{"formula": "Zn5Pt6Fe", "sg": "Immm", "xc": "r2SCAN meta-GGA", "electronic density of states at the Fermi level N(EF) [per eV per atom]": 0.26}
{"formula": "Cu2AsS3", "sg": "Cc", "xc": "r2SCAN meta-GGA", "electronic density of states at the Fermi level N(EF) [per eV per atom]": 0.68}
{"formula": "AlGa4Au3La2", "sg": "P-4m2", "xc": "r2SCAN meta-GGA", "electronic density of states at the Fermi level N(EF) [per eV per atom]": 0.36}
{"formula": "Pt4La3Ge6", "sg": "P2_1/m", "xc": "r2SCAN meta-GGA", "electronic density of states at the Fermi level N(EF) [per eV per atom]": 0.37}
{"formula": "CaPdPb", "sg": "Pnma", "xc": "r2SCAN meta-GGA", "electronic density of states at the Fermi level N(EF) [per eV per atom]": 0.43}
{"formula": "Ca2N2Br", "sg": "C2/c", "xc": "r2SCAN meta-GGA", "electronic density of states at the Fermi level N(EF) [per eV per atom]": 0.26}
{"formula": "Ag4Pt", "sg": "C2/m", "xc": "r2SCAN meta-GGA", "electronic density of states at the Fermi level N(EF) [per eV per atom]": 0.31}
{"formula": "Ag5YbRa2S6", "sg": "C2/m", "xc": "r2SCAN meta-GGA", "electronic density of states at the Fermi level N(EF) [per eV per atom]": 0.42}
{"formula": "Cu3SrBa2O6", "sg": "P4/mmm", "xc": "r2SCAN+U", "electronic density of states at the Fermi level N(EF) [per eV per atom]": 0.39}
{"formula": "Pd8Mg2Sb", "sg": "C2/m", "xc": "r2SCAN meta-GGA", "electronic density of states at the Fermi level N(EF) [per eV per atom]": 0.36}
{"formula": "Ga10NiLa3", "sg": "Pmmm", "xc": "r2SCAN meta-GGA", "electronic density of states at the Fermi level N(EF) [per eV per atom]": 0.30}
{"formula": "Hf4ScSe8", "sg": "R-3m", "xc": "r2SCAN meta-GGA", "electronic density of states at the Fermi level N(EF) [per eV per atom]": 0.34}
{"formula": "Zn3PdMg2", "sg": "R-3m", "xc": "r2SCAN meta-GGA", "electronic density of states at the Fermi level N(EF) [per eV per atom]": 0.27}
{"formula": "Au3MgCa3", "sg": "Cmcm", "xc": "r2SCAN meta-GGA", "electronic density of states at the Fermi level N(EF) [per eV per atom]": 0.54}
{"formula": "Ga9Pt4Y11", "sg": "Cmmm", "xc": "r2SCAN meta-GGA", "electronic density of states at the Fermi level N(EF) [per eV per atom]": 0.48}
{"formula": "Ir2CoFeTa2Mg2", "sg": "P-4m2", "xc": "r2SCAN meta-GGA", "electronic density of states at the Fermi level N(EF) [per eV per atom]": 0.40}
{"formula": "AuCu3-type In3Sc", "sg": "Pm-3m", "xc": "r2SCAN meta-GGA", "electronic density of states at the Fermi level N(EF) [per eV per atom]": 0.52}
{"formula": "PdTiMg", "sg": "P4/nmm", "xc": "r2SCAN meta-GGA", "electronic density of states at the Fermi level N(EF) [per eV per atom]": 0.55}
{"formula": "CuIrSr", "sg": "Imma", "xc": "r2SCAN meta-GGA", "electronic density of states at the Fermi level N(EF) [per eV per atom]": 0.56}
{"formula": "Pd5Zr", "sg": "Cmmm", "xc": "r2SCAN meta-GGA", "electronic density of states at the Fermi level N(EF) [per eV per atom]": 0.30}
{"formula": "AlFeB", "sg": "Pmma", "xc": "r2SCAN meta-GGA", "electronic density of states at the Fermi level N(EF) [per eV per atom]": 0.33}
{"formula": "Ga5Co6Nb", "sg": "Cmmm", "xc": "r2SCAN meta-GGA", "electronic density of states at the Fermi level N(EF) [per eV per atom]": 0.33}
{"formula": "Al3FeSc3Si2", "sg": "P-62m", "xc": "r2SCAN meta-GGA", "electronic density of states at the Fermi level N(EF) [per eV per atom]": 0.24}
{"formula": "Sn3AgBa4O12", "sg": "Im-3m", "xc": "r2SCAN meta-GGA", "electronic density of states at the Fermi level N(EF) [per eV per atom]": 0.058}